- Ba4Bi2O9 in P-1: DFT (r2SCAN) elastic constant C44 15.7 GPa, elastic constant C55 37.5 GPa, elastic constant C66 37.2 GPa, elastic constant C14 -5.4 GPa, elastic constant C15 4.3 GPa, elastic constant C16 12.4 GPa
- Rb2AuH in Cmcm: r²SCAN+rVV10 elastic constant C11 21.3 GPa, elastic constant C12 8.9 GPa, elastic constant C13 11.1 GPa, elastic constant C22 30.8 GPa, elastic constant C23 9.9 GPa, elastic constant C33 25.5 GPa
- La5Ir3Al2 in I213: DFT (r2SCAN) elastic constant C11 115 GPa, elastic constant C12 53.8 GPa, elastic constant C44 18.1 GPa
- Ti3Pd4Sn2 in P-3m1: DFT (r2SCAN) elastic constant C11 236 GPa, elastic constant C12 125 GPa, elastic constant C13 99.3 GPa, elastic constant C33 243 GPa, elastic constant C44 28.6 GPa, elastic constant C14 -39.1 GPa
- NiRhCuAl in F-43m: DFT (r2SCAN) elastic constant C11 252 GPa, elastic constant C12 174 GPa, elastic constant C44 120 GPa
- Sm2CuAs3O in Pnma: DFT (r2SCAN) elastic constant C44 69.2 GPa, elastic constant C55 38.9 GPa, elastic constant C66 27.8 GPa
- Ca2Sn3Bi3 in P-62m: r²SCAN+rVV10 elastic constant C11 67.9 GPa, elastic constant C12 30.7 GPa, elastic constant C13 19.8 GPa, elastic constant C33 86.9 GPa, elastic constant C44 21.8 GPa
- Sr3SbAs2 in P-62m: r²SCAN+rVV10 elastic constant C11 73.2 GPa, elastic constant C12 31.9 GPa, elastic constant C13 21.2 GPa, elastic constant C33 74.3 GPa, elastic constant C44 24.6 GPa
- TiAg3Zn4 in P4/mmm: DFT (r2SCAN) elastic constant C11 168 GPa, elastic constant C12 66.5 GPa, elastic constant C13 96.2 GPa, elastic constant C33 129 GPa, elastic constant C44 67.1 GPa, elastic constant C66 28.0 GPa
- Sr3Al3TaSi2O14 in P321: DFT (r2SCAN) elastic constant C11 167 GPa, elastic constant C12 66.2 GPa, elastic constant C13 77.0 GPa, elastic constant C33 210 GPa, elastic constant C44 64.9 GPa, elastic constant C14 -4.2 GPa
- ZnBeS2 in Cm: DFT (r2SCAN) elastic constant C46 -3.4 GPa
- ZrSe2 in P21/m: DFT (r2SCAN) elastic constant C46 11.7 GPa
- C20H12Cd3N14S6 in P-1: r²SCAN+rVV10 elastic constant C44 11.4 GPa, elastic constant C55 8.0 GPa, elastic constant C66 9.0 GPa, elastic constant C14 -0.3 GPa, elastic constant C15 1.4 GPa, elastic constant C16 -0.9 GPa
- Ca2RuP4 in P21/c: DFT (r2SCAN) elastic constant C11 167 GPa, elastic constant C12 25.6 GPa, elastic constant C13 37.1 GPa, elastic constant C22 230 GPa, elastic constant C23 40.0 GPa, elastic constant C33 217 GPa
- GeTe2O6 in C2/c: DFT (r2SCAN) elastic constant C11 63.3 GPa, elastic constant C12 24.8 GPa, elastic constant C13 17.4 GPa, elastic constant C22 15.9 GPa, elastic constant C23 -1.7 GPa, elastic constant C33 35.5 GPa
- AgF2 (silver(II) fluoride) in Cmce: r²SCAN+rVV10 elastic constant C11 136 GPa, elastic constant C12 32.9 GPa, elastic constant C13 64.8 GPa, elastic constant C22 74.7 GPa, elastic constant C23 43.6 GPa, elastic constant C33 105 GPa